With HSE06, we obtain for BaGe₂O₅ in Cmce, No. 64 a calculated minimum direct band gap of 3.98 eV and a calculated band-gap energy (incl. SOC) of 3.97 eV. With r2SCAN+U, we obtain for rutile TiO2 in P42/mnm a calculated minimum direct band gap of 2.38 eV. Experimentally, it has a smallest direct gap of 3.2 eV (rutile). Calculations on Ba₃In₂O₅ClF in I4mm, No. 107 with HSE06 yield a calculated minimum direct band gap of 4.00 eV and a calculated band-gap energy (incl. SOC) of 2.82 eV. Calculations on Cu₂HgIn₂S₅ in C222₁, No. 20 with HSE06 yield a calculated minimum direct band gap of 0.94 eV and a calculated band-gap energy (incl. SOC) of 0.93 eV.